Calculated properties

H-covered Si(001)-2×1 with rebonded SB steps, reaction AsH3(g) + H* → AsH2* + H2(g) (exchange with a surface group; the two bonds swap partners) at a surface Si atom that is rebonded to a step, surface supercell of 4.73 nm²
functional: transition-state theory on HSE06-D3(BJ)//r2SCAN+rVV10
remark: not checked against measurements; a lower path may exist
log10 k (s⁻¹) for barrier crossing from the adsorbed state, 800 °C: 2.0
log10 k (s⁻¹) for barrier crossing from the adsorbed state, 1000 °C: 3.6